Computed values

Q: What does r²SCAN+U give for FeScO2(OH)2 (Cc)?
A: The theoretical band gap is 3.01 eV.

Q: What does DFT (r2SCAN) give for Cu3NiO4 (P-1)?
A: The theoretical band gap is 0.10 eV.

Task: estimate the DFT (r2SCAN) result for Ta$_3$VOs$_2$Ge$_3$ (Ima2).
Answer: theoretical band gap 0.00 eV

Task: estimate the DFT (r2SCAN) result for CsNaS (P6$_3$/mmc).
Answer: theoretical band gap 2.66 eV